{"formula": "bare anatase TiO2(101)", "case": "ordered monolayer of the phosphonic acid C8H19O3P (R-PO(OH)2 → RPO3H* + H*, R = octyl, H* on a surface anion), 5.17 molecules per nm², 2 per cell", "xc": "rev-vdW-DF2", "remark": "this kind of calculation missed its lab check; such tilts were far too large; protons moved, so the layer isn't quite the equation's product", "mean polar angle of the tail axes w.r.t. the surface normal [deg]": 21}
{"formula": "pristine Mo(110)", "case": "ordered monolayer of the carboxylic acid C12H24O3 (R-COOH → RCOO* + ½ H2, R = 11-hydroxyundecyl), 2-molecule cell, 4.09 molecules/nm²", "xc": "rev-vdW-DF2", "remark": "this kind of calculation missed its lab check; such tilts were far too large; a carboxylate has bent over, and binds through its carbon too", "mean polar angle of the tail axes w.r.t. the surface normal [deg]": 46.5}
{"formula": "pristine Cu(111)", "case": "ordered monolayer of the alcohol C4H10O (R-OH → RO* + ½ H2, R = butyl), 2-molecule cell, 5.21 molecules/nm²", "xc": "rev-vdW-DF2", "remark": "this kind of calculation missed its lab check; such tilts were far too large", "mean polar angle of the tail axes w.r.t. the surface normal [deg]": 32}
{"formula": "pristine W(110)", "case": "ordered monolayer of the thiol C12H10S (R-SH → RS* + ½ H2, R = biphenyl-4-yl), 2-molecule cell, 4.72 molecules/nm²", "xc": "rev-vdW-DF2", "remark": "this kind of calculation missed its lab check; such tilts were far too large", "mean polar angle of the tail axes w.r.t. the surface normal [deg]": 14.5}